First-principles data

compound, symmetry, system, functional, "theoretical direct gap Eg,dir [eV]"
O1-nickel dioxide, #164, -1.5% biaxial strain in the (0001) plane, LDA, 0.836